Calculated properties

orthorhombic AgScZrSe4 (Imma, #74)
functional: r²SCAN+rVV10 and r²SCAN
effective longitudinal optical phonon frequency: 27 meV

rhombohedral CdGaSbTe (R3m, #160)
functional: r²SCAN+rVV10 and r²SCAN
effective longitudinal optical phonon frequency: 22 meV